DFT results

We ran ωB97M-V//ωB97X-D3(BJ) on the electron-impact fragmentation of RuI2(CO)2 gas into the anion RuI2(CO)⁻ and the cation CO⁺ (remark: not checked against measurements) and found that its thermochemical threshold E_th(0 K) is 12.47 eV. When dissociative electron attachment to gas-phase InHF yielding InF⁻ + H is calculated with B2GP-PLYP-D3(BJ)//ωB97X-D3(BJ) (remark: not checked against measurements), the thermochemical threshold E_th(0 K) is 0.39 eV. We ran PBE0-D3(BJ)//ωB97X-D3(BJ) on the ZnBr + Cl⁻ channel of DEA to gaseous ZnClBr (remark: not checked against measurements) and found that its thermochemical threshold E_th(0 K) is 0.76 eV. We ran CCSD(T)//ωB97X-D3(BJ) on dissociative electron attachment to gas-phase C2F5Cl forming CF3⁻ and CF2Cl (parent molecule: chloropentafluoroethane) (remark: not checked against measurements) and found that its thermochemical threshold E_th(0 K) is 2.25 eV. We ran CCSD(T)//ωB97X-D3(BJ) on the electron-impact fragmentation of TeHBr gas into the cation TeBr⁺ and the atomic anion H⁻ (remark: not checked against measurements) and found that its thermochemical threshold E_th(0 K) is 10.51 eV. We ran CCSD(T)//ωB97X-D3(BJ) on the gas-phase ion-pair formation e⁻ + RuH2(CO)2 → RuH2(CO)⁻ + CO⁺ + e⁻ (remark: not checked against measurements) and found that its thermochemical threshold E_th(0 K) is 14.57 eV. When the gas-phase ion-pair formation e⁻ + SnMe3(OMe) → SnMe3⁺ + OCH3⁻ + e⁻ is calculated with PBE0-D3(BJ)//ωB97X-D3(BJ) (remark: not checked against measurements), the thermochemical threshold E_th(0 K) is 8.22 eV. When the gas-phase dissociative ionization e⁻ + HfCp → Hf + Cp⁺ + 2 e⁻ is calculated with r²SCAN-D4//ωB97X-D3(BJ) (remark: not checked against measurements; an atom's spin-orbit lowering may be too small), the thermochemical threshold E_th(0 K) is 12.45 eV. We ran r²SCAN-D4//ωB97X-D3(BJ) on the gas-phase ion-pair formation e⁻ + Ga(acac)2 → Ga(acac)⁺ + acac⁻ + e⁻ (acac: acetylacetonato) (remark: not checked against measurements) and found that its thermochemical threshold E_th(0 K) is 7.26 eV. We ran CCSD(T)//ωB97X-D3(BJ) on the EI fragmentation Al(CF3)Cl + e⁻ → [CF3]⁺ + AlCl + 2e⁻ (gas phase) (remark: not checked against measurements) and found that its thermochemical threshold E_th(0 K) is 10.29 eV. When the gas-phase ion-pair formation e⁻ + SiEt(NMe2) → Si(NMe2)⁺ + C2H5⁻ + e⁻ is calculated with r²SCAN-D4//ωB97X-D3(BJ) (remark: not checked against measurements), the thermochemical threshold E_th(0 K) is 9.60 eV. We ran B2GP-PLYP-D3(BJ)//ωB97X-D3(BJ) on the gas-phase dissociative ionization e⁻ + SiF3(OEt) → SiF3 + OEt⁺ (rearranged) + 2 e⁻ (remark: not checked against measurements) and found that its thermochemical threshold E_th(0 K) is 11.67 eV. We ran PBE0-D3(BJ)//ωB97X-D3(BJ) on the gas-phase DEA channel CHF2OCH3 + e⁻ → CH3OCHF⁻ (rearranged) + F (parent molecule: difluoromethyl methyl ether) (remark: not checked against measurements) and found that its thermochemical threshold E_th(0 K) is 2.32 eV. We ran r²SCAN-D4//ωB97X-D3(BJ) on the gas-phase dissociative ionization e⁻ + Zn(NEtMe) → Zn⁺ + NEtMe + 2 e⁻ (remark: not checked against measurements) and found that its thermochemical threshold E_th(0 K) is 9.88 eV. When the gas-phase dissociative ionization e⁻ + PtMe2(cod) → PtMe(cod)⁺ + CH3 + 2 e⁻ (cod: 1,5-cyclooctadiene) is calculated with ωB97M-V//ωB97X-D3(BJ) (remark: not checked against measurements), the thermochemical threshold E_th(0 K) is 8.96 eV. We ran r²SCAN-D4//ωB97X-D3(BJ) on the gas-phase dissociative ionization e⁻ + HfF4(NHMe2) → HfF3(NHMe2) + F⁺ + 2 e⁻ (remark: not checked against measurements) and found that its thermochemical threshold E_th(0 K) is 24.51 eV.